{"compound": "Ga₇P₂As₃Sb₂", "space_group": "#8", "system": "at a pressure of 2 GPa", "method": "DFT (r2SCAN)", "maximum distance from As to its first-shell neighbors [Å]": 2.461, "volume change [%]": -2.788}
{"compound": "Cu₃As₂O₈", "space_group": "#2", "system": "uniaxial strain ε = -2.25% along [100]", "method": "hybrid DFT (HSE06)", "remark": "not the ground state", "maximum distance from As to its first-shell neighbors [Å]": 1.716, "⟨ε_⊥⟩ [%]": 0.774}